Calculated properties

amorphous indium gallium zinc oxide with an atomic ratio of In:Ga:Zn = 5:1:6, O atom (neighbours Zn at 1.91 Å (which has 4 O), Zn at 1.93 Å (4 O), In at 2.11 Å (4 O); 2.7 Å from the defect) at interstitial H (charge -1; as H on metal; nearest metals Zn at 1.7 Å, In at 1.9 Å, Zn at 2.2 Å, Zn at 3.3 Å and In at 3.5 Å) by LAK ΔSCF on r2SCAN geometries (remark: not checked against measurements; a learned potential made the glass; usually not the lowest form at this charge; without the cell's charged background, about 0.2 eV higher per unit of positive charge) -> core-level O 1s binding-energy shift (relative to its element's mean in the defect-free film) -0.35 eV
bare, unpassivated (110) InP, O atom (in CH3O; bonded to C, and to In of the surface) of the adsorbed product of the step MeOH → OMe* + H* (MeOH dissociates at a bond to H), areal coverage of 0.68 per square nanometer by HSE06 ΔSCF on r2SCAN+rVV10 geometries (remark: not checked against measurements; the product may have lower forms) -> core-level O 1s binding-energy shift (relative to O bonded to H and C in gaseous MeOH) -4.65 eV
α-cristobalite SiO₂ (101) with silanol number α_OH = 4.9 nm⁻² (single silanols), O atom (in C12H14O3Y; bonded to O and C; one of 2 alike) of the adsorbed product of the step O-Y(MeCp)2* + O3 → O-Y(MeCp)(MeCpO3)* (earlier: Y(MeCp)3 binds at O-H and loses MeCp as MeCpH), areal coverage of 0.61 per square nanometer by r2SCAN ΔSCF on r2SCAN+rVV10 geometries (remark: not checked against measurements; the product may have lower forms; less sure, as electrons probably drifted into a level that the hole pulls down) -> core-level O 1s binding-energy shift (relative to O bonded to O in gaseous O3) -3.05 eV, final-state (screening) part of the O 1s shift (relative to O bonded to O in gaseous O3) -1.89 eV
amorphous oxide of In and Zn in the atomic ratio 1:3, O atom (neighbours Zn at 1.90 Å (which has 4 O), Zn at 1.95 Å (4 O), Zn at 2.01 Å (4 O), In at 2.16 Å (5 O)), quenched structure 7, no defects by r2SCAN ΔSCF (remark: not checked against measurements; a learned potential made the glass) -> core-level O 1s binding-energy shift (relative to its element's mean in the defect-free film) 0.25 eV
o-Hf₀.₅Zr₀.₅O₂(100) on a-SiO₂, O atom (bonded to 2 Si at 1.65 to 1.86 Å, 1 La at 2.46 Å and 1 Hf at 2.58 Å; bonded to the added La; 0.5 Å into the amorphous SiO2 from the interface) at an O vacancy with 2 La in place of Hf and Zr beside it (charge -2; 0.8 Å into the orthorhombic Hf0.5Zr0.5O2 from the interface) in a stack by PBEsol ΔSCF on HSE06 geometries (remark: atoms' shifts narrowly missed their lab check; one small model of the interface; the alloy is an ordered stand-in; includes this model's interface dipole) -> core-level O 1s binding-energy shift (relative to the mean line inside the orthorhombic Hf0.5Zr0.5O2 without the defect) 0.84 eV, initial-state part of the O 1s shift (relative to the mean line inside the orthorhombic Hf0.5Zr0.5O2 without the defect) 0.15 eV, final-state (screening) part of the O 1s shift (relative to the mean line inside the orthorhombic Hf0.5Zr0.5O2 without the defect) 0.69 eV
InGaZnO₄ in a low-density amorphous state at 5.24 g/cm³, O atom (neighbours Ga at 1.94 Å (which has 3 O), Zn at 1.95 Å (4 O), In at 2.04 Å (5 O); 2.61 Å from the defect) at an O vacancy with one H 2.1 Å away (charge -1; as H on metal; the missing O was bonded to 2 Ga and 1 Zn; the metals nearest to the vacant site are Ga at 1.4 Å, Ga at 1.4 Å, Zn at 1.9 Å, Ga at 3.8 Å and In at 3.8 Å) by r2SCAN ΔSCF (remark: not checked against measurements; a learned potential made the glass; metals trap two of the electrons, and in HSE06 such forms are almost never as stable as charge +1; without the cell's charged background, about 0.2 eV higher per unit of positive charge) -> core-level O 1s binding-energy shift (relative to its element's mean in the defect-free film) -0.46 eV
amorphous oxide of Ga and Zn in the atomic ratio 1:1, O atom (of a hydroxyl; neighbours Zn at 1.91 Å (which has 4 O), Zn at 1.99 Å (3 O); H at 0.969 Å; 0.97 Å from the defect) at interstitial H (charge -1; as a hydroxyl; nearest metals Zn at 2.5 Å, Zn at 2.6 Å, Zn at 3.0 Å, Ga at 3.0 Å and Zn at 3.2 Å) by HSE06 ΔSCF on r2SCAN geometries (remark: a learned potential made the glass; metals trap two of the electrons; without the cell's charged background, about 0.2 eV higher per unit of positive charge) -> core-level O 1s binding-energy shift (relative to its element's mean in the defect-free film) 1.04 eV
bare, unpassivated (10-10) GaN, O atom (bonded to H and C, and to Ga of the surface) of intact adsorbed MeOH, areal coverage of 1.01 per square nanometer by r2SCAN ΔSCF on r2SCAN+rVV10 geometries (remark: not checked against measurements; at best metastable, as a reacted form is lower) -> core-level O 1s binding-energy shift (relative to O bonded to H and C in gaseous MeOH) 0.38 eV, initial-state part of the O 1s shift (relative to O bonded to H and C in gaseous MeOH) 2.67 eV, final-state (screening) part of the O 1s shift (relative to O bonded to H and C in gaseous MeOH) -2.29 eV
Si4O5N2 on Si(001), O atom (bonded to 2 Si at 1.61 to 1.64 Å with an angle of 147°; 2.4 Å from the defect's centre; 0.6 Å into the amorphous Si4O5N2 from the interface) at a regular Si-Si bond with added F (charge 0; spin moment 1 μB; 0.9 Å into the Si from the interface) in a stack by HSE06 ΔSCF (remark: atoms' shifts narrowly missed their lab check; one small model of the interface; the mean of any spin-split line; a bond of the stack has broken) -> core-level O 1s binding-energy shift (relative to the mean line inside the amorphous Si4O5N2 without the defect) -0.82 eV
bare, unpassivated (110) In₀.₅Ga₀.₅As, O atom (bonded to H and C) of intact adsorbed acetic acid, areal coverage of 0.69 per square nanometer by HSE06 ΔSCF on r2SCAN+rVV10 geometries (remark: not checked against measurements; the alloy is an ordered stand-in; less sure, as electrons probably drifted into a level that the hole pulls down) -> core-level O 1s binding-energy shift (relative to O bonded to H and C in gaseous AcOH) -1.35 eV
amorphous In-Ga-Zn oxide (In:Ga:Zn = 1:2:1), O atom (of those within 4 Å) whose 1s level changes most at an O vacancy holding two H (charge 0) by HSE06 ΔSCF on r2SCAN geometries (remark: not checked against measurements; a learned potential made the glass; some sites include a lasting rearrangement of the glass) -> core-level O 1s binding-energy shift (relative to its element's mean in the defect-free film, mean over 8 sites) -0.35 eV, core-level O 1s binding-energy shift (relative to its element's mean in the defect-free film, lowest of 8 sites) -0.84 eV, core-level O 1s binding-energy shift (relative to its element's mean in the defect-free film, highest of 8 sites) 0.29 eV, scatter (1σ) of the core-level O 1s binding-energy shift (over 8 sites) 0.42 eV
amorphous In-Ga oxide (In:Ga = 1:1), O atom (of a hydroxyl; neighbours Ga at 2.06 Å (which has 5 O), In at 2.24 Å (4 O), In at 2.30 Å (5 O); H at 0.977 Å; 0.98 Å from the defect) at interstitial H (charge -1; as a hydroxyl; nearest metals Ga at 2.6 Å, In at 2.7 Å, In at 2.9 Å, In at 2.9 Å and Ga at 2.9 Å) by LAK ΔSCF on r2SCAN geometries (remark: a learned potential made the glass; metals trap two of the electrons, and in HSE06 such forms are almost never as stable as charge +1; without the cell's charged background, about 0.2 eV higher per unit of positive charge) -> core-level O 1s binding-energy shift (relative to its element's mean in the defect-free film) 1.32 eV
HfO₂/SiO₂ on (001) Si₀.₅Ge₀.₅ coherently strained to silicon, O atom (bonded to 2 Si at 1.65 to 1.66 Å with an angle of 142°; 2.1 Å from the defect's centre; 0.1 Å into the Si0.5Ge0.5 from the Si0.5Ge0.5/SiO2 interface at the channel's upper face) at a Si dangling bond (backed by one Ge, one O and one Si) with added F (charge 0; 0.2 Å into the Si0.5Ge0.5 from the Si0.5Ge0.5/SiO2 interface at the channel's upper face) in a stack by r2SCAN ΔSCF on HSE06 geometries (remark: atoms' shifts narrowly missed their lab check; one small model of the interface; the alloy is an ordered stand-in; includes this model's interface dipole) -> core-level O 1s binding-energy shift (relative to the mean line inside the amorphous SiO2 on the channel's upper face without the defect) -0.84 eV
amorphous Ga-Zn oxide (Ga:Zn = 2:1), O atom (neighbours Ga at 1.86 Å (which has 4 O), Ga at 1.89 Å (4 O), Ga at 1.95 Å (3 O); 3.18 Å from the defect) at an O vacancy (charge 0; the missing O was bonded to 2 Ga and 1 Zn; nearest metals Zn at 1.6 Å, Ga at 1.7 Å, Ga at 2.4 Å, Ga at 3.1 Å and Ga at 3.2 Å) by HSE06 ΔSCF on r2SCAN geometries (remark: not checked against measurements; a learned potential made the glass) -> core-level O 1s binding-energy shift (relative to its element's mean in the defect-free film) 0.07 eV
NH₂/H-terminated Si(100)-(2×1) (one of each per dimer, all NH₂ on the same side of the dimer row), O atom (bonded to 2 Si of the surface) of reacted N2O (split into N2 (with no bond to the surface) and O (on Si)), areal coverage of 0.85 per square nanometer by PBEsol ΔSCF on r2SCAN+rVV10 geometries (remark: not checked against measurements; other products may be lower) -> core-level O 1s binding-energy shift (relative to O bonded to N in gaseous N2O) -6.40 eV
Mo(110)/m-HfO₂(010)/Mo(110) (+5.6 O/nm²), O atom (bonded to 2 Hf at 2.08 Å and 2 Mo at 2.27 to 2.41 Å; 2.4 Å from the defect's centre; 1.9 Å into the monoclinic HfO2(010) from the electrode's outer plane) at an O vacancy (4.3 Å into the monoclinic HfO2(010) from the electrode's outer plane) in a stack by r2SCAN ΔSCF (remark: atoms' shifts narrowly missed their lab check; one small model of the interface; a lower structure may be missing; the shift's zero is unsure by a few tenths of an eV) -> core-level O 1s binding-energy shift (relative to the mean line 3 to 5.5 Å from the metal in the monoclinic HfO2(010) without the defect) -0.25 eV
amorphous indium gallium zinc oxide with an atomic ratio of In:Ga:Zn = 10:1:1, O atom (neighbours Ga at 1.84 Å (which has 4 O), Zn at 1.87 Å (4 O), In at 2.12 Å (5 O); 3.0 Å from the defect) at interstitial H (charge -1; as H on metal; nearest metals In at 1.8 Å, In at 2.8 Å, Zn at 2.9 Å, Ga at 3.2 Å and In at 3.2 Å) by HSE06 ΔSCF on r2SCAN geometries (remark: not checked against measurements; a learned potential made the glass; usually not the lowest form at this charge; includes a lasting rearrangement of the glass; without the cell's charged background, about 0.2 eV higher per unit of positive charge) -> core-level O 1s binding-energy shift (relative to its element's mean in the defect-free film) -0.03 eV
amorphous indium gallium zinc oxide with an atomic ratio of In:Ga:Zn = 2:3:1, O atom (of a hydroxyl; neighbours Ga at 1.89 Å (which has 4 O), Ga at 1.92 Å (5 O); H at 0.972 Å; 0.97 Å from the defect) at interstitial H (charge -1; as a hydroxyl; nearest metals Ga at 2.6 Å, Ga at 2.6 Å, Ga at 2.8 Å, Ga at 3.4 Å and Zn at 3.4 Å) by LAK ΔSCF on r2SCAN geometries (remark: a learned potential made the glass; it may ionize in a larger cell; metals trap two of the electrons, and in HSE06 such forms are almost never as stable as charge +1; without the cell's charged background, about 0.2 eV higher per unit of positive charge) -> core-level O 1s binding-energy shift (relative to its element's mean in the defect-free film) 2.38 eV
Al2O3 on 4H-SiC(0001), O atom (bonded to 4 Al at 1.78 to 2.13 Å; 3.4 Å from the defect's centre; 5.1 Å into the amorphous Al2O3 from the interface at the C face (000-1) of 4H-SiC) at an O vacancy (charge +2; 5.3 Å into the amorphous Al2O3 from the interface at the C face (000-1) of 4H-SiC) in a stack by HSE06 ΔSCF (remark: atoms' shifts narrowly missed their lab check; one small model of the interface; includes a wider rearrangement of the stack) -> core-level O 1s binding-energy shift (relative to the mean line inside the amorphous Al2O3 without the defect) 0.67 eV
amorphous HfO₂ film on a monolayer of WSe₂, O atom (bonded to 3 Hf at 1.97 to 2.20 Å; 5.0 Å from the defect's centre; 3.3 Å into the amorphous HfO2 from the interface) at a Se vacancy with added 2 F (charge -2; 1.2 Å into the monolayer WSe2 from the interface) in a stack by r2SCAN ΔSCF on HSE06+D3(BJ) geometries (remark: atoms' shifts narrowly missed their lab check; one small model of the interface) -> core-level O 1s binding-energy shift (relative to the same atom without the defect) -0.75 eV
amorphous indium gallium zinc oxide with an atomic ratio of In:Ga:Zn = 3:1:2, O atom (neighbours Zn at 1.95 Å (which has 4 O), In at 2.01 Å (6 O), In at 2.06 Å (6 O); 2.41 Å from the defect) at an O vacancy with one H 3.6 Å away (charge -1; as H on metal; the missing O was bonded to 3 In and 1 Ga; the metals nearest to the vacant site are Zn at 1.5 Å, Ga at 1.6 Å, In at 2.5 Å, Zn at 2.8 Å and Zn at 3.5 Å) by LAK ΔSCF on r2SCAN geometries (remark: not checked against measurements; a learned potential made the glass; it may ionize in a larger cell; metals trap two of the electrons, and in HSE06 such forms are almost never as stable as charge +1; without the cell's charged background, about 0.2 eV higher per unit of positive charge) -> core-level O 1s binding-energy shift (relative to its element's mean in the defect-free film) -1.01 eV
a-La₂O₃/a-HfO₂ stack, O atom (bonded to 3 La at 2.26 to 2.56 Å; 2.4 Å from the defect's centre; 5.3 Å into the amorphous La2O3 from the interface) at an O vacancy (charge +1; spin moment 1 μB; 3.5 Å into the amorphous La2O3 from the interface) in a stack by HSE06 ΔSCF (remark: atoms' shifts narrowly missed their lab check; one small model of the interface; the mean of any spin-split line) -> core-level O 1s binding-energy shift (relative to the mean line inside the amorphous La2O3 without the defect) -0.26 eV
uncovered (111) face of aluminum, O atom (in C4H10AlO; bonded to C and Al, and to Al of the surface) of the adsorbed product of the step AlMe2(OiPr) → AlMe(OiPr)* + Me*, areal coverage of 0.91 per square nanometer by PBEsol ΔSCF on r2SCAN+rVV10 geometries (remark: not checked against measurements; the product may have lower forms) -> core-level O 1s binding-energy shift (relative to O bonded to C and Al in gaseous AlMe2(OiPr), after adding the adsorbate-free surface's work function) -0.47 eV
Pt(111)/m-HfO₂(010)/Pt(111) MIM stack, O atom (bonded to 3 Hf at 1.99 to 2.16 Å; 2.7 Å from the defect's centre; 4.4 Å into the monoclinic HfO2(010) from the electrode's outer plane) at H on O's site (1.7 Å into the monoclinic HfO2(010) from the electrode's outer plane) in a stack by LAK ΔSCF on r2SCAN geometries (remark: atoms' shifts narrowly missed their lab check; one small model of the interface; the shift's zero is unsure by a few tenths of an eV) -> core-level O 1s binding-energy shift (relative to the mean line 3 to 5.5 Å from the metal in the monoclinic HfO2(010) without the defect) 0.00 eV